tetragonal I1 In2 La1 O4 (P4/mmm, No. 123) was studied in LDA, where its volume per atom equals 17 Å³/atom.

tetragonal Ga2 In1 P3 (I-4m2, No. 119) was studied in PET-MAD-S 1.6 (machine-learned potential), where its volume per atom equals 22 Å³/atom.